DFT results

Crystal; Symmetry; Functional; Magnetic moment [Bohr magnetons per atom]
TaVSn2S6TeSe; P3m1; DFT (LDA); 0.09